Computed values

SnPt2O6 (space group No. 12) by rev-vdW-DF2 (remark: doubtful) → hole eff. mass (directional harmonic avg.) 2.177 m_e
strontium lanthanum gallate (space group No. 107), on the lattice of SrLaAlO4 by TASK → hole eff. mass (directional harmonic avg.) 0.844 m_e
MgZn4SSe4 (space group No. 160) by DFT-r2SCAN → hole eff. mass (directional harmonic avg.) 0.380 m_e
Sr2ZrPdO6 (space group No. 225) by DFT (LDA) → hole eff. mass (directional harmonic avg.) 1.933 m_e
AgNCO (space group No. 8) by r2SCAN+rVV10 → hole eff. mass (directional harmonic avg.) 1.575 m_e
C6H4ClN3 (space group No. 2), at 1.5 GPa by HSE06+D3(BJ) (remark: doubtful) → hole eff. mass (directional harmonic avg.) 3.166 m_e
Na2LiSbS4 (space group No. 82), on the lattice of Na2LiSbSe4 by TASK → hole eff. mass (directional harmonic avg.) 1.594 m_e
O1-NiO2 (space group P-3m1), -0.8% uniaxial strain along [1-100] by r2SCAN+D3(BJ) (remark: doubtful: two programs disagree under rVV10) → hole eff. mass (directional harmonic avg.) 3.378 m_e
dicalcium germanate (space group No. 40) by HLE16 (remark: doubtful) → hole eff. mass (directional harmonic avg.) 1.689 m_e
Cs2Na2HfS4 (space group No. 21) by DFT-r2SCAN → hole eff. mass (directional harmonic avg.) 1.832 m_e
Ba2As2O7 (space group C2/m) by DFT-r2SCAN → hole eff. mass (directional harmonic avg.) 3.202 m_e
C14H8N2Se3 (space group Pca21), at 4 GPa by MS0 → hole eff. mass (directional harmonic avg.) 2.573 m_e
AlBiO3 (space group No. 12), on the lattice of ScBiO3 by mBJ → hole eff. mass (directional harmonic avg.) 2.333 m_e
Sc2C3N6 (space group R-3c), at 2.5 GPa by DFT-r2SCAN (remark: doubtful) → hole eff. mass (directional harmonic avg.) 1.575 m_e
SrSn2Te3 (space group No. 71) by EV93 → hole eff. mass (directional harmonic avg.) 0.123 m_e
SrAg2Te2 (space group No. 164) by DFT-r2SCAN → hole eff. mass (directional harmonic avg.) 0.266 m_e
C7H9NO2S (space group No. 1), +0.75% biaxial strain in the (100) plane by rVV10 (remark: doubtful: the cell isn't fully relaxed) → hole eff. mass (directional harmonic avg.) 3.360 m_e, E(ε) − E(0) 0.043 meV per atom, half-trace of the in-plane stress tensor (compression negative) 0.137 GPa
BaLiBi (space group No. 194), +3.6% shear strain between [0001] and [1-100] by DFT (LDA) → hole eff. mass (directional harmonic avg.) 0.123 m_e
ScInGaAlSe6 (space group No. 146) by DFT-PBEsol → hole eff. mass (directional harmonic avg.) 0.396 m_e, Hill-averaged shear modulus G_H 14.54 GPa, VRH Young's modulus 38.89 GPa, elastic stiffness constant C11 72.98 GPa, elastic stiffness constant C12 35.11 GPa
ordered GaSe0.75S0.25 (space group No. 186), +2.4% uniaxial strain along [1-100] by rev-vdW-DF2 → hole eff. mass (directional harmonic avg.) 0.218 m_e, E(ε) − E(0) 3.424 meV per atom, applied uniaxial stress (σ > 0 for tension) 1.997 GPa
PbIn2O4 (space group No. 227) by DFT-r2SCAN → hole eff. mass (directional harmonic avg.) 1.375 m_e, Hill-averaged shear modulus G_H 25.41 GPa, VRH Young's modulus 71.63 GPa, elastic stiffness constant C11 163.5 GPa, elastic stiffness constant C12 116.5 GPa
nitronium nitrate (nitrogen(V) oxide), at 2 GPa by r2SCAN+D4 (remark: doubtful) → hole eff. mass (directional harmonic avg.) 2.890 m_e
WSnO4 (space group Pnna), +2.4% shear strain between [010] and [001] by DFT-r2SCAN → hole eff. mass (directional harmonic avg.) 1.827 m_e, E(ε) − E(0) 1.644 meV per atom, shear stress 1.585 GPa
GeCO4 (space group No. 82) by vdW-DF2 (remark: doubtful) → hole eff. mass (directional harmonic avg.) 4.115 m_e
BaSr3O3 (space group Imm2) by PBEsol+D3(BJ) → hole eff. mass (directional harmonic avg.) 0.544 m_e
barium metaniobate (space group No. 60) by DFT-PBEsol → hole eff. mass (directional harmonic avg.) 3.376 m_e
Ca4Mg2As2BiSb (space group Cm) by DFT-r2SCAN → hole eff. mass (directional harmonic avg.) 0.473 m_e
C2H6N4Se2 (space group P21/c) by r2SCAN+D3(BJ) → hole eff. mass (directional harmonic avg.) 1.410 m_e
C5H5Cl3Ti (space group P21/m), at 2 GPa by DFT (LDA) (remark: doubtful) → hole eff. mass (directional harmonic avg.) 3.721 m_e
CsOsBr6 (space group No. 166) by DFT-r2SCAN → hole eff. mass (directional harmonic avg.) 2.140 m_e, largest on-site spin moment 2.094 Bohr magnetons
WTeO6 (space group P-3) by DFT-r2SCAN (remark: doubtful: two programs disagree under PBEsol) → hole eff. mass (directional harmonic avg.) 6.786 m_e
indium monobromide (space group No. 221) by MS0 → hole eff. mass (directional harmonic avg.) 0.287 m_e